According to RPBE on rescaled r²SCAN geometries, an unsupported nanowire of diameter 1.18 nm with its axis along [0001], made of molybdenum phosphide (MoP) in P6̄m2 (periodic Mo₁₂P₁₂ cell of 24 atoms, current parallel to the wire, at 300 K) (remark: not checked against measurements; functionals differ widely on its moments) has a ratio to the bulk's conductivity (at the same constant relaxation time) of 0.556 and a share of the ballistic conductance in the better-conducting spin channel of 50 %.